Simulation summary

At the GGA-PBEsol level, the point defect $\mathrm{P_{Si}}$ (site 3 of 9) in GeSi$_9$ (space group Cm) (1-in-27 replacement) shows a substitution energy E$_{sub}$ of 0.3 eV.
According to GGA-PBEsol, the point defect $\mathrm{Hg_{Ga}}$ (site 1 of 4) in InGa$_4$As$_5$ (space group R3m) (1-in-16 replacement) (remark: doubtful) has a net spin magnetic moment per cell of 0.293 μ_B and a max. atomic spin moment m$_s$ of 0.023 μ_B.
At the HSE06@PBE level, a 2D sheet of Sn$_2$Pt$_2$Se$_7$S shows a theoretical band gap of 1.5 eV.
According to EAM (force field), TiAu$_4$(110) surface (space group I4/m) (13.6-Å-thick slab) has a surface formation energy of 1.2 J m-2.
At the MACE-MPA-0 (machine-learned potential) level, Ga$_2$Al$_2$NAsP$_2$ (space group Cm) shows an E$_{mix}$ (ref. Ga$_2$Al$_2$NP$_3$ and Ga$_2$Al$_2$NAs$_3$, both Cm) of -5.062 meV per atom.
At the PET-OMAD-S (machine-learned potential) level, the point defect $\mathrm{Pb_{In}}$ (site 2 of 2) in BiIn$_2$SbTe$_6$ (space group Cm) (1-in-6 replacement) (remark: doubtful: it includes the strain energy of another functional's geometry) shows a substitution energy E$_{sub}$ of 0.2 eV.
According to GGA-PBEsol, cubic CaF$_2$ has a theoretical band gap of 7.2 eV. In the lab, it shows a band gap of 12.0 eV (298 K).
At the PET-OMat-S (machine-learned potential) level, Ta2NbGe4Si2 (space group C222) shows an E$_{form}$ of -0.3 eV atom⁻¹.
According to GGA-PBEsol, Ta$_2$Nb$_2$C$_3$(11$\bar{2}$0) surface (space group R3m) (7.8-Å-thick slab) has a density of electronic states g(E) within roughly 0.2 eV on either side of the Fermi level of 0.644 states/eV per atom.
According to GGA-PBEsol, Pt5Cu3Al2 (space group C2/m) has an a-axis lattice constant of 4.820 Å, a unit-cell parameter b of 13.88 Å and a unit-cell parameter c of 4.440 Å.
According to GGA-PBEsol, a 2D sheet of WSeTe (space group Pm) (thickness 1 layer) has a theoretical lowest direct bandgap of 1.215 eV.
At the GGA-PBEsol level, the (110) surface plane of cubic diamond (C) (hydrogen-terminated film, 8.8 Å thick) (remark: doubtful: it includes the strain energy of another functional's geometry) shows a surface energy referenced to the bulk and molecular H$_2$ of -0.835 J m-2.